{"compound": "P on the Ti sublattice at the (101) twin in C54 TiSi2", "system": "1.24 solute atoms per nm², with a the shortest axis and c the longest", "method": "PBEsol", "remark": "not checked against measurements", "segregation energy relative to the equivalent site in bulk TiSi2 (negative if bound), most stable site [eV]": -0.54}